Calculated properties

A Hf_Y-V_O pair in cubic yttrium sesquioxide (Ia3̄, No. 206) (charge +1, on the Y site with 6 O at 2.25 to 2.33 Å, atom: Hf with 5 O at 2.07 to 2.19 Å, part of the defect) was studied in r²SCAN ΔSCF (remark: such values missed their lab check, which had only other elements; the frozen core may make Hf's shifts 10 to 20% too large), where its core-level Hf 4f binding-energy shift (relative to Hf on Y's site at charge +1) equals -0.73 eV, its initial-state part of the Hf 4f shift (relative to Hf on Y's site at charge +1) equals -0.17 eV and its final-state (screening) part of the Hf 4f shift (relative to Hf on Y's site at charge +1) equals -0.56 eV.

A Hf atom (bonded to 5 O at 1.92 to 2.17 Å; 2.3 Å from the defect's centre; 6.7 Å into the amorphous HfO2 from the interface) at an O vacancy (charge 0; 5.2 Å into the amorphous HfO2 from the interface) in a stack of a-HfO₂/1L-WS₂ heterostructure was studied in HSE06 ΔSCF on HSE06+D3(BJ) geometries (remark: atoms' shifts narrowly missed their lab check; one small model of the interface; the frozen core made Hf's shifts 21% too large in test molecules), where its core-level Hf 4f binding-energy shift (relative to the mean line inside the amorphous HfO2 without the defect) equals -0.50 eV.

Within PBEsol ΔSCF on HSE06 geometries, a Hf atom (bonded to 5 O at 1.99 to 2.18 Å and 1 Zn at 3.06 Å; 2.0 Å from the defect's centre; at the interface) at an O vacancy (charge 0; 0.1 Å into the amorphous HfO2 from the interface) in a stack of amorphous HfO₂/amorphous In₃GaZn₂O₈ heterostructure (remark: atoms' shifts narrowly missed their lab check; one small model of the interface; the frozen core made Hf's shifts 21% too large in test molecules) is found to have a core-level Hf 4f binding-energy shift (relative to the mean line inside the amorphous HfO2 without the defect) of -0.24 eV, an initial-state part of the Hf 4f shift (relative to the mean line inside the amorphous HfO2 without the defect) of 0.15 eV and a final-state (screening) part of the Hf 4f shift (relative to the mean line inside the amorphous HfO2 without the defect) of -0.39 eV.

A Hf_Ga-Hᵢ pair in β-gallium sesquioxide (charge 0, on the Ga site with 6 O at 1.94 to 2.07 Å, atom: Hf with 1 H at 2.04 Å and 6 O at 2.04 to 2.26 Å, part of the defect) was studied in HSE06 ΔSCF on r²SCAN geometries (remark: such values missed their lab check, which had only other elements; the frozen core may make Hf's shifts 10 to 20% too large), where its core-level Hf 4f binding-energy shift (relative to Hf on Ga's site at charge +1) equals -0.72 eV.

Within HSE06 ΔSCF, a Hf atom (bonded to 6 O at 1.96 to 2.16 Å; 5.5 Å from the defect's centre; 1.4 Å into the amorphous HfO2 from the SiO2/HfO2 interface nearest the channel's lower face) at interstitial H (charge +1; 1.5 Å into the amorphous SiO2 from the Si/SiO2 interface at the channel's lower face) in a stack of Si(110)/SiO₂/HfO₂ stack (remark: atoms' shifts narrowly missed their lab check; one small model of the interface; without the defect, a final state kept from drawing electrons into an empty level; a final state kept from drawing electrons into an empty level; the frozen core made Hf's shifts 21% too large in test molecules) is found to have a core-level Hf 4f binding-energy shift (relative to the same atom without the defect) of 0.13 eV.

A Hf atom (bonded to 1 H at 1.82 Å and 5 O at 1.95 to 2.69 Å; bonded to the added H; 2.6 Å into the amorphous Hf0.5Zr0.5O2 from the SiO2/Hf0.5Zr0.5O2 interface nearest the channel's lower face) at interstitial H (charge -1; 1.6 Å into the amorphous Hf0.5Zr0.5O2 from the SiO2/Hf0.5Zr0.5O2 interface nearest the channel's lower face) in a stack of Si(001)/SiO₂/Hf₀.₅Zr₀.₅O₂ stack was studied in r²SCAN ΔSCF on HSE06 geometries (remark: atoms' shifts narrowly missed their lab check; one small model of the interface; includes a wider rearrangement of the stack; a final state kept from drawing electrons into an empty level; the frozen core made Hf's shifts 21% too large in test molecules), where its core-level Hf 4f binding-energy shift (relative to the mean line inside the amorphous Hf0.5Zr0.5O2 without the defect) equals -0.62 eV.

A Hf atom (bonded to 1 N at 2.00 Å and 5 O at 2.00 to 2.31 Å; bonded to the added N; 0.6 Å into the orthorhombic Hf0.5Zr0.5O2 from the interface) at an O vacancy with added N (charge -1; 0.8 Å into the orthorhombic Hf0.5Zr0.5O2 from the interface) in a stack of orthorhombic Hf0.5Zr0.5O2(100) on amorphous SiO2 was studied in r²SCAN ΔSCF on HSE06 geometries (remark: atoms' shifts narrowly missed their lab check; one small model of the interface; the alloy is an ordered stand-in; the frozen core made Hf's shifts 21% too large in test molecules), where its core-level Hf 4f binding-energy shift (relative to the mean line inside the orthorhombic Hf0.5Zr0.5O2 without the defect) equals -0.71 eV.

Within HSE06 ΔSCF on r²SCAN geometries, a S_O-Sc_Hf pair in monoclinic hafnium(IV) oxide (P2₁/c, No. 14) (charge -1, on the O site with 3 Hf at 2.04 to 2.14 Å, atom: Hf with 6 O at 2.10 to 2.20 Å and 1 S at 2.37 Å, 2.4 Å from the defect) (remark: such values missed their lab check, which had only other elements; the frozen core may make Hf's shifts 10 to 20% too large) is found to have a core-level Hf 4f binding-energy shift (relative to the perfect crystal) of -0.45 eV.

Within HSE06 ΔSCF, a Hf atom (bonded to 6 O at 2.00 to 2.21 Å; 3.8 Å from the defect's centre; 5.6 Å into the amorphous HfO2 from the interface) at an O vacancy (charge 0; 6.6 Å into the amorphous HfO2 from the interface) in a stack of HfO₂-on-silicon system with (001) substrate orientation (remark: atoms' shifts narrowly missed their lab check; one small model of the interface; the frozen core made Hf's shifts 21% too large in test molecules) is found to have a core-level Hf 4f binding-energy shift (relative to the mean line inside the amorphous HfO2 without the defect) of -0.42 eV.

A Hf atom (bonded to 6 O at 2.06 to 2.25 Å and 1 H at 2.15 Å; bonded to the added H; 2.7 Å into the monoclinic HfO2(010) from the electrode's outer plane) at interstitial H (1.3 Å outside the electrode's outer plane) in a stack of W(110)/m-HfO₂(010)/W(110) stack with 5.6 extra O atoms per nm² was studied in LAK ΔSCF on r²SCAN geometries (remark: atoms' shifts narrowly missed their lab check; one small model of the interface; a final state screened by an electron from the metal, up to 1 eV under the poorly screened one; the shift's zero is unsure by a few tenths of an eV; the frozen core made Hf's shifts 21% too large in test molecules), where its core-level Hf 4f binding-energy shift (relative to the mean line 3 to 5.5 Å from the metal in the monoclinic HfO2(010) without the defect) equals -0.49 eV.

A Hf_Zr-Mg_Zr pair in monoclinic zirconium(IV) oxide (charge 0, atom: Hf with 7 O at 2.05 to 2.26 Å, part of the defect) was studied in PBEsol ΔSCF on r²SCAN geometries (remark: such values missed their lab check, which had only other elements; the frozen core may make Hf's shifts 10 to 20% too large), where its core-level Hf 4f binding-energy shift (relative to Hf on Zr's site at charge 0) equals -0.12 eV.

Within r²SCAN ΔSCF on HSE06 geometries, a Hf atom (bonded to 8 O at 2.04 to 2.34 Å; 3.2 Å from the defect's centre; 2.0 Å into the amorphous HfO2 from the interface) at interstitial O (charge 0; 3.4 Å into the amorphous HfO2 from the interface) in a stack of amorphous HfO₂/amorphous SiO₂ heterostructure (remark: atoms' shifts narrowly missed their lab check; one small model of the interface; the frozen core made Hf's shifts 21% too large in test molecules) is found to have a core-level Hf 4f binding-energy shift (relative to the mean line inside the amorphous HfO2 without the defect) of 0.22 eV.

Within HSE06 ΔSCF, a Hf atom (bonded to 8 O at 2.08 to 2.46 Å; 2.1 Å into the amorphous HfO2 from the SiO2/HfO2 interface nearest the channel's upper face) in a stack of HfO₂/SiO₂ bilayer on (001)-oriented Si₀.₅Ge₀.₅ epitaxially strained to the Si lattice (remark: atoms' shifts narrowly missed their lab check; one small model of the interface; the alloy is an ordered stand-in; a final state kept from drawing electrons into an empty level; the frozen core made Hf's shifts 21% too large in test molecules) is found to have a core-level Hf 4f binding-energy shift (relative to the mean line inside the amorphous HfO2) of 0.35 eV.

Within r²SCAN ΔSCF on HSE06 geometries, a Hf atom (bonded to 6 O at 1.94 to 2.45 Å and 1 S at 2.74 Å; bonded to the added S; 3.4 Å into the amorphous HfO2 from the interface) at an O vacancy with added S (charge +2; 2.6 Å into the amorphous HfO2 from the interface) in a stack of amorphous HfO₂/amorphous In₂O₃ heterostructure (remark: atoms' shifts narrowly missed their lab check; one small model of the interface; includes a wider rearrangement of the stack; the frozen core made Hf's shifts 21% too large in test molecules) is found to have a core-level Hf 4f binding-energy shift (relative to the same atom without the defect) of 0.01 eV.

A Hf atom (bonded to 6 O at 2.03 to 2.29 Å; 2.2 Å from the defect's centre; 3.2 Å into the monoclinic HfO2(010) from the electrode's outer plane) at an O vacancy (4.3 Å into the monoclinic HfO2(010) from the electrode's outer plane) in a stack of monoclinic HfO2(010) between Mo(110) electrodes with 5.6 more O per nm² was studied in r²SCAN ΔSCF (remark: atoms' shifts narrowly missed their lab check; one small model of the interface; a lower structure may be missing; without the defect, a final state screened by an electron from the metal, up to 1 eV under the poorly screened one; the frozen core made Hf's shifts 21% too large in test molecules), where its core-level Hf 4f binding-energy shift (relative to the same atom without the defect) equals -0.51 eV.

Within PBEsol ΔSCF on r²SCAN geometries, a Hf atom (bonded to 7 O at 2.08 to 2.22 Å; 1.9 Å from the defect's centre; 5.1 Å into the monoclinic HfO2(010) from the electrode's outer plane) at an O vacancy (4.1 Å into the monoclinic HfO2(010) from the electrode's outer plane) in a stack of monoclinic HfO2(010) between Pt(111) electrodes (remark: atoms' shifts narrowly missed their lab check; one small model of the interface; atoms move off their sites; the defect has rebonded away from its first site; the frozen core made Hf's shifts 21% too large in test molecules) is found to have a core-level Hf 4f binding-energy shift (relative to the same atom without the defect) of 0.35 eV, an initial-state part of the Hf 4f shift (relative to the same atom without the defect) of 0.46 eV and a final-state (screening) part of the Hf 4f shift (relative to the same atom without the defect) of -0.11 eV.